## bare Si(100), with buckled dimers (p(2×2)), surface Si atom (bonded to 3 Si, and to Al of the adsorbate; 0.2 Å below the adsorbate-free surface's top heavy atom) beside intact adsorbed AlMe2(OiPr), coverage 0.85 per nm²
r2SCAN ΔSCF on r2SCAN+rVV10 geometries results
remark: its lab check passed, but had no case like this; at best metastable, as a reacted form is lower
EB(Si 2p3/2) (adsorbate-free surface E_vac = 0, calibrated to one experimental line): 103.83 eV
Si 2p3/2 binding energy shift relative to the substrate peak: -0.42 eV
initial-state Si 2p3/2 chemical shift referenced to the substrate signal: -0.46 eV
screening component of the substrate-referenced silicon 2p3/2 binding-energy shift: 0.04 eV

## CHOH* → HCO* + H* on Al/Sc-terminated Al3Sc(111)
r2SCAN+rVV10//rev-vdW-DF2 results
remark: the same calculation in rev-vdW-DF2 missed its lab check
energy barrier for the surface reaction from the adsorbed initial state: 0.77 eV